{"compound": "Fe₂NiO₆Ti", "space_group": "R3, rhombohedral", "method": "r²SCAN+U", "heat of formation [eV per atom]": -2.1}
{"compound": "C₂EuW", "space_group": "Pnma, orthorhombic", "method": "r2SCAN meta-GGA", "incompressibility [GPa]": 143}
{"compound": "B₆Cr₂Er", "space_group": "Immm, orthorhombic", "method": "DFT (PBE)", "shear modulus μ [GPa]": 174.2, "modulus of elasticity [GPa]": 420}
{"compound": "Ag₂CsTaTe₄", "space_group": "P2, monoclinic", "method": "r2SCAN meta-GGA", "volumetric mass density [g/cm^3]": 5.32, "atomization energy per atom [eV per atom]": 3.48}
{"compound": "I₂La₂Sb", "space_group": "R-3m, rhombohedral", "method": "r²SCAN+D3", "total magnetic moment per atom [μB per atom]": 0.0}
{"compound": "ThTi2Ge2C", "space_group": "P4/mmm", "method": "r2SCAN meta-GGA", "total magnetic moment per atom [μB per atom]": 0.0}
{"compound": "Al3O4F", "space_group": "Cmcm", "method": "r2SCAN meta-GGA", "volume per atom [A^3/atom]": 10}
{"compound": "F₆PtRh", "space_group": "P-1, triclinic", "method": "r2SCAN meta-GGA", "volume per atom [A^3/atom]": 12}
{"compound": "Mg4VO5", "space_group": "Immm", "method": "r2SCAN meta-GGA", "heat of formation [eV per atom]": -2.8}
{"compound": "CaCl₃K", "space_group": "Cmcm, orthorhombic", "method": "r2SCAN meta-GGA", "heat of formation [eV per atom]": -2.6, "observed": "CaCl3K (orthorhombic, Pnma): formation enthalpy -1244.3 kJ/mol (298 K)"}
{"compound": "Co₂Ga₄K", "space_group": "I4/mmm, tetragonal", "method": "r2SCAN meta-GGA", "incompressibility [GPa]": 50}
{"compound": "Ca4PbO5", "space_group": "C2/m", "method": "r²SCAN+rVV10", "volumetric mass density [g/cm^3]": 5.15, "decomposition energy (negative if stable) [meV atom⁻¹]": 57, "atomization energy per atom [eV per atom]": 5.44}